DFT results

We ran r2SCAN on H at the Σ3 (112)[1-10] symmetric tilt grain boundary (coherent twin) in bcc Mo (interstitial, 8.22 solute atoms per nm²) and found that its d_min(H-Mo) is 1.97 Å, its hydrogen solute charge by Bader partitioning is -0.49 e and its GB expansion along the plane normal, referenced to the clean GB is 0.12 Å.